crystal  case  theory  remark  N_p↑ − N_p↓ in the atom's PAW sphere [electrons]
baddeleyite-type HfO2  complex of a substitutional tin impurity at the hafnium site and the lithium interstitial, charge 0, spin 1/2, about C1 symmetry, nucleus: O with 3 Hf at 2.15 to 2.23 Å and 1 Sn at 2.17 Å, 2.17 Å from the atom with the most spin  HSE06 hybrid DFT  this charge is never the stable one  0.049